Ba1 Ca1 In4 La2 (space group R-3m, #166)
functional: r2SCAN
intensity reflection coefficient at 450 nm: 58 %
intensity reflection coefficient at 550 nm: 67 %
intensity reflection coefficient at 633 nm: 66 %
intensity reflection coefficient at 650 nm: 64 %

Al<sub>2</sub>CuIr<sub>2</sub>PdTi<sub>2</sub> (space group No. 115)
functional: r2SCAN
intensity reflection coefficient at 450 nm: 38 %
intensity reflection coefficient at 550 nm: 47 %
intensity reflection coefficient at 633 nm: 51 %
intensity reflection coefficient at 650 nm: 52 %

Au<sub>2</sub>MgPd<sub>5</sub> (space group No. 139)
functional: r2SCAN
intensity reflection coefficient at 450 nm: 52 %
intensity reflection coefficient at 550 nm: 59 %
intensity reflection coefficient at 633 nm: 65 %
intensity reflection coefficient at 650 nm: 66 %

Au<sub>2</sub>RhZn<sub>3</sub>Zr<sub>3</sub> (space group No. 189)
functional: r2SCAN
intensity reflection coefficient at 450 nm: 51 %
intensity reflection coefficient at 550 nm: 54 %
intensity reflection coefficient at 633 nm: 51 %
intensity reflection coefficient at 650 nm: 50 %

Ga<sub>2</sub>InSc (space group No. 123)
functional: r2SCAN
intensity reflection coefficient at 450 nm: 66 %
intensity reflection coefficient at 550 nm: 72 %
intensity reflection coefficient at 633 nm: 71 %
intensity reflection coefficient at 650 nm: 70 %

gamma-TiH (space group P42/mmc)
functional: r2SCAN
intensity reflection coefficient at 450 nm: 53 %
intensity reflection coefficient at 550 nm: 47 %
intensity reflection coefficient at 633 nm: 49 %
intensity reflection coefficient at 650 nm: 50 %

Cu<sub>5</sub>MgPd<sub>6</sub> (space group No. 71)
functional: r2SCAN
intensity reflection coefficient at 450 nm: 56 %
intensity reflection coefficient at 550 nm: 62 %
intensity reflection coefficient at 633 nm: 64 %
intensity reflection coefficient at 650 nm: 64 %

HfSn<sub>2</sub>Ta<sub>2</sub>Zr (space group No. 107)
functional: r2SCAN
intensity reflection coefficient at 450 nm: 48 %
intensity reflection coefficient at 550 nm: 49 %
intensity reflection coefficient at 633 nm: 54 %
intensity reflection coefficient at 650 nm: 54 %